DFT results

Q: What does DFT-r2SCAN give for OsMg2H4 [Cmcm]?
A: The absolute value of eQV_zz/h at the osmium nucleus is 216 MHz and the frequency of the uppermost Os NQR line is 114 MHz.

Q: What does r2SCAN+rVV10 give for PuHgRbTe3 [P2_1/m]?
A: The absolute value of eQV_zz/h at the mercury nucleus is 108 MHz and the frequency of the uppermost Hg NQR line is 61.5 MHz.